Calculated properties

1. BaFeO<sub>3</sub> in Pm-3m, spin-polarized, FM: GGA-PBEsol formation energy -2.03 eV per atom